amorphous SiO2 with 4.1 Si-CH3 per nm², surface Si atom (bonded to 2 O and C, and to Cl of the adsorbate; 1.9 Å below the adsorbate-free surface's top heavy atom) beside reacted HfCl4 (split into Cl3Hf (on O) and Cl (on Si)), coverage 0.69 per nm²
functional: r2SCAN on r2SCAN+rVV10 geometries
remark: one small patch, and a learned potential made the glass; other products may be lower
ground-state q_Bader(Si): 3.05 e
Si Bader charge (core-hole state, incl. hole charge): 2.73 e

F–Si(100)(2×1) with one Si–F bond per dimer atom, surface Si atom (bonded to 2 Si, and to O of the adsorbate; 1.4 Å below the adsorbate-free surface's top heavy atom) beside intact adsorbed MoO2Cl2, surface concentration Γ = 0.85 nm⁻²
functional: r2SCAN on r2SCAN+rVV10 geometries
remark: a bond of the surface opens
ground-state q_Bader(Si): 0.86 e
Si Bader charge (core-hole state, incl. hole charge): -0.07 e

Si3N4 (amorphous, 4.3 NH2 + 4.3 NH per nm²), surface Si atom (bonded to 3 N, and to O of the adsorbate; 2.2 Å below the adsorbate-free surface's top heavy atom) beside reacted MeCHO (inserted into a surface Si-N bond), surface concentration Γ = 0.86 nm⁻²
functional: r2SCAN on r2SCAN+rVV10 geometries
remark: one small patch, and a learned potential made the glass; the surface is metastable, as it has a lower form; other products may be lower
ground-state q_Bader(Si): 3.11 e
Si Bader charge (core-hole state, incl. hole charge): 3.13 e